Simulation summary

Compound, System, Method, Remark, "Segregation energy relative to the film midplane, with E_seg < 0 meaning segregation is favourable [eV per Sr]"
a free-standing (101) film of 6 cation layers cut from tetragonal (P42/nmc) Hf0.5Zr0.5O2, "indexed on a 3.6 × 3.6 × 5.2 Å cell, Hf and Zr in alternate planes, with 2 H2O taken up on each face, doped with 1 Sr for Hf and 1 O vacancy per 45 Å² cell, dopants in the second cation layer at the face with the higher vacuum level before doping", r2SCAN on r2SCAN+rVV10 geometries, the same calculation in r2SCAN+rVV10 missed its lab check; includes a lasting rearrangement of the host, -0.441